DFT results

According to r2SCAN+rVV10, monoclinic Y₂Si₂O₇(010) deposited on fergusonite GdNbO₄(110) has an interfacial work of separation of 2.26 J/m2, a shortest distance across the interface of 2.23 Å and a dipole-induced potential shift at the interface of -0.05 eV.

At the r2SCAN+rVV10 level, cubic La₂Hf₂O₇(110) deposited on fcc Al(110) (remark: this method missed its lab check) shows a zero-frequency relative permittivity of the film in the normal direction of 25.0.

According to r2SCAN with HSE06 band edges, Nb5Si3 on Ge(001) has an Ec − EF at the interface of 0.55 eV and an EF − Ev at the interface of 0.10 eV.

According to r2SCAN+rVV10, tetragonal TaO₂(110) deposited on CaFe2O4-type SrY₂O₄(100) has a shortest distance across the interface of 1.94 Å and a dipole-induced potential shift at the interface of 2.35 eV.

At the r²SCAN level, Zn on c-BN(001) shows a specific interfacial energy of 4.01 J/m2.

According to r2SCAN with HSE06 band edges, the interface between VPd₃ and GaAs(100) (remark: this method failed its lab check) has an Ec − EF at the interface of 0.64 eV and an EF − Ev at the interface of 0.58 eV.

At the HSE06 + spin-orbit coupling level, an In₀.₉₃₇₅Ga₀.₀₆₂₅As₀.₀₆₂₅P₀.₉₃₇₅/In₀.₆₂₅Al₀.₃₇₅As₀.₈₁₂₅P₀.₁₈₇₅ heterostructure grown on InP(001) shows a CBM of In₀.₆₂₅Al₀.₃₇₅As₀.₈₁₂₅P₀.₁₈₇₅ relative to In₀.₉₃₇₅Ga₀.₀₆₂₅As₀.₀₆₂₅P₀.₉₃₇₅ of 0.158 eV, a VBM of In₀.₉₃₇₅Ga₀.₀₆₂₅As₀.₀₆₂₅P₀.₉₃₇₅ relative to In₀.₆₂₅Al₀.₃₇₅As₀.₈₁₂₅P₀.₁₈₇₅ of -0.133 eV, a theoretical band gap of In₀.₉₃₇₅Ga₀.₀₆₂₅As₀.₀₆₂₅P₀.₉₃₇₅ of 1.301 eV and a theoretical band gap of In₀.₆₂₅Al₀.₃₇₅As₀.₈₁₂₅P₀.₁₈₇₅ of 1.326 eV.

According to r²SCAN, Bi in place of Si at the interface of MoSi2(110) on Si(111) (1.95×10¹⁴ per cm²) (remark: the contact is strongly strained; a lone dopant may differ; an idealized interface; this method failed its lab check) has a segregation energy from bulk Si of -1.05 eV, an energy of segregation to the interface from within MoSi₂ of -3.95 eV and an impurity energy in bulk MoSi₂ relative to bulk silicon of 2.90 eV.

At the r2SCAN+rVV10 level, bcc Ta(110) deposited on orthorhombic FeP₂(010) (remark: this method failed a lab check: work of separation) shows an interfacial work of separation of 3.84 J/m2.

According to r2SCAN with HSE06 band edges, the interface between LaZn₄ and SiGe(100) (remark: this method failed its lab check) has an Ec − EF at the interface of 0.47 eV and an EF − Ev at the interface of 0.56 eV.

According to r2SCAN+rVV10, Fm-3m TaC(100) on P-3m1 MgCl2(0001) (remark: this method failed a lab check: work of separation) has an interfacial work of separation of 0.35 J/m2.

According to r2SCAN+rVV10, hexagonal ZnO(10-10) deposited on tetragonal Zr₃GeO₈(001) has an interfacial work of separation of 1.39 J/m2, a shortest distance across the interface of 1.95 Å and a dipole-induced potential shift at the interface of -0.68 eV.

According to r2SCAN+rVV10 with HSE06 band edges, monoclinic Y₂SiO₅(11-1) grown on α-BaCu₂S₂(001) has a VBM of Y₂SiO₅ relative to BaCu₂S₂ of -3.70 eV and a CBM of Y₂SiO₅ relative to BaCu₂S₂ of 0.83 eV.

At the r2SCAN+rVV10 with HSE06 band edges level, the Mo(110)/LaOCl(001) (matlockite structure) interface shows an Ec − EF at the interface of 1.46 eV.

At the r2SCAN+rVV10 level, ML WS₂ on a Re(10-10) electrode shows a Wad (unrelaxed) of 1.490 J/m2, a sheet-to-surface distance of 2.313 Å, a work function Φ of the contact of 4.802 eV and a ΔE_vac on adding the sheet of -0.269 eV.

At the r2SCAN+rVV10 level, Fm-3m TiN(100) on I-4 BPO4(100) shows a shortest distance across the interface of 2.11 Å and a dipole-induced potential shift at the interface of -2.69 eV.

According to r2SCAN+rVV10, hexagonal Ti₂GaC(0001) deposited on perovskite NdScO₃(100) has a shortest distance across the interface of 1.95 Å and a dipole-induced potential shift at the interface of 2.56 eV.

At the r2SCAN+rVV10 level, trigonal TiS₂(0001) deposited on tetragonal Ba₂CaWO₆(101) shows an interfacial work of separation of 0.59 J/m2, a shortest distance across the interface of 2.88 Å and a dipole-induced potential shift at the interface of 2.49 eV.

According to r2SCAN with HSE06 band edges, the interface between Ni₂Si and H-terminated diamond(111) (remark: this method failed its lab check) has an Ec − EF at the interface of 4.81 eV and an EF − Ev at the interface of 0.49 eV.

According to r2SCAN+rVV10, Fm-3m Co2FeGa(110) on I-42d MgSiAs2(101) (remark: this method failed a lab check: work of separation) has an interfacial work of separation of 2.01 J/m2.

According to r2SCAN+rVV10, rutile RuO₂(110) deposited on orthorhombic RuSb₂(010) (remark: this method failed a lab check: work of separation) has an interfacial work of separation of 1.38 J/m2.

At the r2SCAN+rVV10 with HSE06 band edges level, a cubic Fe(100) contact to stannite Cu₂CdGeTe₄(001) (remark: this method failed a lab check: a barrier's change between two metals on one substrate) shows an Ec − EF at the interface of 0.11 eV and an EF − Ev at the interface of 0.42 eV.

At the r2SCAN with hybrid band edges level, the Be₀.₆Ta₀.₄O₁.₆/4H-SiC heterojunction (remark: a learned potential made the glass) shows a VBM of 4H-SiC relative to Be₀.₆Ta₀.₄O₁.₆ of 2.689 eV.

According to a dielectric-dependent hybrid + spin-orbit coupling, a Sr₀.₅Pb₀.₅Hf₀.₅Ti₀.₅O₃/LaScO₃ heterostructure grown on KTaO₃(001) has a VBM of Sr₀.₅Pb₀.₅Hf₀.₅Ti₀.₅O₃ relative to LaScO₃ of 0.807 eV, a theoretical band gap of Sr₀.₅Pb₀.₅Hf₀.₅Ti₀.₅O₃ of 3.473 eV and a theoretical band gap of LaScO₃ of 6.200 eV.